Computed values

BEEF-vdW on rev-vdW-DF2 geometries predicts that an ordered monolayer of the carboxylic acid C3H6O2 (R-COOH → RCOO* + H*, R = ethyl, H* on a surface anion) on α-Al2O3 (surface orientation (0001), no adsorbates) (3.41 molecules per square nanometre, with 2 in the computational cell) (remark: this kind of calculation missed its lab check; such changes were mostly too negative; a surface atom has sunk, which raises the work function, and another form may be as low) has a ΔWF upon coating (vacuum-level offset, band bending not included) of 0.47 eV.

PBE0-D3(BJ)/SMD//B3LYP-D4 with no outer waters predicts that the aqueous conversion of [Ge(OH)5]⁻ (trigonal bipyramidal, singlet) to [GeO(OH)3]⁻ (tetrahedral, singlet) (balanced by liquid water) (remark: not checked against measurements) has a standard Gibbs free energy change at 25 °C of 8.2 kJ/mol.

r2SCAN+rVV10 predicts that a surface Si atom (bonded to 3 Ge, and to C of the adsorbate; 0.4 Å below the adsorbate-free surface's top heavy atom) beside reacted AlEt3 (split into C4H10Al (on Ge) and C2H5 (on Si)) on Si0.5Ge0.5(100)-p(2×2) (clean, asymmetric-dimer model) (surface coverage 0.82 nm⁻²) (remark: one random arrangement of the alloy; other products may be lower) has a Si-Ge bond length (min) of 2.40 Å, a d_max(Si–Ge) of 2.44 Å and a length of the Si-C bond to the adsorbed species of 1.89 Å.

PBEsol on r2SCAN+rVV10 geometries predicts that an unsupported ultrathin film of rutile-phase TiO2 (P42/mnm) consisting of 10 cation planes parallel to (001) (lattice relaxed parallel to the surface, original as-cut areas, both faces bare) (remark: not checked against measurements; these methods wrongly put other TiO2 phases below rutile) has a relative energy with respect to the bulk rutile phase (P42/mnm) of 343.8 meV per cation.

rev-vdW-DF2//r2SCAN+rVV10 predicts that the reaction O-AlMe(OiPr)* + O → O-Al(OiPr)(CH2)* + OH (hydrogen abstraction by a radical; following O-H* + AlMe2(OiPr) → O-AlMe(OiPr)* + CH4; the grafted Al is bonded to one O and one OH of the surface) on α-cristobalite SiO2(101) surface with a single-silanol density of 4.9 nm⁻² (periodic surface cell, 1.63 nm²) (remark: not checked against measurements; a lower path may exist) has a barrier height referenced to the adsorbed state of 0.00 eV, a TS energy vs. separated reactants of -0.20 eV, a backward barrier from the adsorbed products of 0.26 eV and an effective energy barrier including the desorption step (largest climb from any state to any later state) of 0.26 eV.

r2SCAN+rVV10 gives B2H6 adsorbed on fluorinated wurtzite ZnO(10-10), with 11.9 F per nm² (coverage 0.75 per nm², intact) (remark: the surface is metastable, as it has a lower form; at best metastable, as a reacted form is lower in r2SCAN+rVV10) a Bader charge on the adsorbate (net, positive for electron loss) of 0.05 e and an adsorbate-induced shift of the vacuum level of -0.19 eV.

RPBE//rev-vdW-DF2 predicts that the reaction Ni(EtCp)* → Ni* + (EtCp)* on Ni-terminated δ-Ni2Si(100) (axes b < a < c) (remark: this method puts whole depositions too far uphill) has a reaction energy for separately adsorbed reactants and products of 0.23 eV.

PBE0-D3(BJ)/SMD//B3LYP-D4 with 12 explicit outer waters gives the substitution of C2H3N for H2O in aqueous [Ni(H2O)6]²⁺ to form [Ni(C2H3N)(H2O)5]²⁺ (ligand, in any protonation state: acetonitrile) (remark: the same calculation in ωB97M-V/SMD missed its lab check; the method's mean absolute error on like measurements is 2.2 log units) a base-10 logarithm of the binding constant K at 25 °C of 5.5.

DFT (r2SCAN) predicts that an O atom (bonded to 1 Ga and 3 Zn; to 1 Ga and 2 Zn without the defect; 2.78 Å from the defect) at an O vacancy holding two H (charge 0; as two H on metals; the missing O was bonded to 2 Ga and 1 Zn; nearest metals Ga at 1.8 Å, Zn at 2.0 Å, Zn at 2.5 Å, Zn at 2.6 Å and Zn at 3.5 Å) in amorphous gallium zinc oxide with an atomic Ga:Zn ratio of 1:2 (remark: not checked against measurements; a learned potential made the glass; includes a lasting rearrangement of the glass; with the core hole its sign may differ) has an initial-state chemical shift of the O 1s binding energy from its mean in the defect-free film of -0.27 eV and an initial-state ΔBE(O 1s) vs. the same atom without the defect of 0.23 eV.

harmonic transition-state theory on optB88-vdW//rev-vdW-DF2 predicts that SiHF3* dissociation to SiHF2* and F* on C54-phase TiSi2(131) with mixed Si/Ti termination (indexed with a < b < c) (remark: the same calculation in rev-vdW-DF2 missed its lab check on barriers; the barrier may be too low, as DFT didn't follow the whole path) has a 200 °C forward rate constant, log10(k/s⁻¹) of 12.0, a 300 °C forward rate constant, log10(k/s⁻¹) of 12.1, a 400 °C forward rate constant, log10(k/s⁻¹) of 12.1, a log10 of the reverse rate constant in s⁻¹ at 300 °C, per site at unit coverages of 5.6 and a log10 of the reactive sticking coefficient at 300 °C of 0.0.

hybrid DFT (HSE06) gives oxygen vacancy near the a-HfO2/a-InGa3Zn2O8 interface (0.9 Å into the amorphous HfO2 from interface 2, total charge +2, reaction: H in the O vacancy + H on a nearby anion → the vacancy + H2) (remark: one path at one site in one model; not checked against measurements) an Ea (forward) of 1.70 eV, an Ea,rev of 0.35 eV and an energy change of the reaction (products minus reactants) of 1.35 eV.

r2SCAN with HSE06 band edges gives the As_i defect in diamond-cubic germanium (remark: an unsure finite-size correction; a lower state may be missing; spin-orbit coupling matters here, and is left out; a charge may not be stable; this method missed its lab check) a (0/+) level relative to the valence band maximum of 0.36 eV, a donor ionization energy (0/+) of 0.40 eV, an acceptor ionization energy (−/0) of 0.38 eV and a (−/0) level's depth below the conduction band minimum of 0.38 eV.

PBEsol on HSE06 geometries gives the model's 2 Si atoms bonded to three Si and one H in the Si in a stack of SiO2-covered Si(110) (model #2) (remark: atoms' shifts narrowly missed their lab check; one small model of the interface; the frozen core made Si's shifts 12% too large in test molecules) a mean Si 2p chemical shift (initial state) from the average binding energy in the bulk-like Si region of -0.28 eV, a minimum Si 2p binding-energy shift in the initial-state approximation, referenced to the mean line inside the silicon of -0.34 eV and a max. initial-state Si 2p BE shift (vs. mean BE in the Si interior) of -0.23 eV.

one-shot HSE06 on r2SCAN+rVV10 orbitals and geometries predicts that a free-standing (111) film of 5 cation layers cut from polar orthorhombic (Pca21) Hf0.5Zr0.5O2 (polar axis c, Hf and Zr in alternate planes, with 4 H2O taken up on each face per 45 Å² cell) (remark: not checked against measurements; some molecules are loosely bound and turn easily; sensitive to the arrangement of H; the k-mesh can miss a band edge) has an ionization potential E_vac − E_VBM at the positively polarized surface of 5.37 eV, an ionisation energy I of the surface with negative bound charge of 6.82 eV, an electron affinity (EA) on the face with positive polarisation charge of 0.83 eV, an E_vac − E_CBM at the negative polar face of 2.28 eV and a calculated VBM–CBM gap (counting any surface states) of 4.54 eV.

DFT (r2SCAN) predicts that an In atom (with a share of the trapped electrons; neighbours O at 2.11, 2.19, 2.21 and 2.26 Å; nearest metal In at 2.83 Å; 3.32 Å from the defect) at interstitial H (charge -1; as a hydroxyl; nearest metals Ga at 2.4 Å, Zn at 2.6 Å, Zn at 2.8 Å, In at 2.9 Å and Ga at 3.0 Å) in amorphous In-Ga-Zn-O (In:Ga:Zn = 4:2:3) (remark: a learned potential made the glass; metals trap two of the electrons, and in HSE06 such forms are almost never as stable as charge +1) has a change in s-orbital occupation in the atomic sphere relative to the same atom in the defect-free structure of 0.13.

HSE06//r2SCAN+rVV10 predicts that an amorphous HfO2 surface with an initial OH density of 6.7 nm⁻², after uptake of 5.0 HCl nm⁻² (1.20 nm^2 surface supercell) (remark: a rebuilt layer, which a real surface needn't reach; one patch of a glass that a learned potential made) has a vacuum-level shift ΔE_vac from the unmodified surface, with the slab-interior potential as reference of 1.45 eV.

r2SCAN+rVV10 predicts that Si(110), with one H on each top Si atom, after replacing 9.6 H per nm² by Br (1.25 nm² cell) (remark: a rebuilt layer, which a real surface needn't reach; from a provisional projection) has a mean Br-Si ICOHP for added Br bonded to 1 Si of -6.30 eV and a mean Br-Si bond order (ICOBI) for added Br bonded to 1 Si of 0.91.

r2SCAN+rVV10 predicts that Pca2₁ ZrO2 with 6.25% Ce on the cation sites (film orientation (001), -2% biaxial strain, Zr30Ce2O64 simulation cell, one quasi-random structure) (remark: not checked against measurements) has a lattice parameter a of 5.183 Å, a cell length b of 4.986 Å and a c lattice parameter of 5.182 Å.

CCSD(T)//ωB97X-D3(BJ) gives the gas-phase dissociative ionization e⁻ + VO2Br → VO2 + Br⁺ + 2 e⁻ (remark: not checked against measurements; some of this molecule's thresholds have a large triples correction) a 0 K thermochemical limit for the reaction of 15.57 eV.

hybrid DFT (HSE06) gives Y on Zr's site in Pb2ZrTiO6 (R3m) (remark: this charge state isn't settled) a distance between Y and its nearest neighbor O in the +3 charge state of 2.17 Å, a displacement of Y from the lattice site in charge state +3 of 0.16 Å, a distance between Y and its nearest neighbor O in the -1 charge state of 2.13 Å and a displacement of Y from the lattice site in charge state -1 of 0.15 Å.

r2SCAN+rVV10//rev-vdW-DF2 predicts that MoF6 adsorbed on Mo(110) already carrying 3.6 C2H5 adsorbates per square nanometre (cell cross-section 1.12 nm^2) (remark: the same calculation in rev-vdW-DF2 missed its lab check on clean surfaces; the layer rearranges into a higher form than its reference, and a lower one may exist) has an adsorbate binding energy (negative = attractive) of -3.81 eV.

rev-vdW-DF2 gives SiH3N(CH3)2 on the Mo/Si-terminated (110) surface of tetragonal MoSi2 (remark: some starts fell apart, so it may be short-lived) a maximum Si-H bond length within the adsorbate of 1.89 Å.

optB88-vdW//r2SCAN+rVV10 predicts that the reaction O-H* + MoO2Cl2 → O-MoO2Cl* + HCl at a full inhibitor layer of (dimethylamino)trimethylsilane (bound by SiMe3(NMe2) + H* → SiC3H9* + C2H7N; 2.5 per nm²), less one molecule per cell, on amorphous Si2N2O with 1.7 NH2, 3.4 OH and 3.4 NH per nm² (1.18 nm² cell) (remark: not checked against measurements; its edge-sharing tetrahedra may be unusually reactive; one patch of a glass that a learned potential made; the slab has a lower form) has an apparent activation energy relative to the separated reactants of -0.67 eV, a surface reaction barrier starting from the adsorbed state of 0.47 eV and an overall reaction energy, separated reactants to separated products of -0.39 eV.

hybrid DFT (HSE06) predicts that a Ti_Zr-V_Zr pair in monoclinic zirconia (in the lowest-energy configuration along its migration path) (remark: a rival form or path lies close; not checked against measurements) has a lowest eigenvalue of the elastic dipole tensor in charge state -4, with the Fermi level at the VBM (positive for lattice expansion) of -2.5 eV, an intermediate principal value of the elastic dipole tensor (positive = expansive) for charge state -4, Fermi level at the VBM of 2.3 eV and a largest principal value of the elastic dipole tensor in charge state -4 with the Fermi level at the VBM (positive for lattice expansion) of 19.2 eV.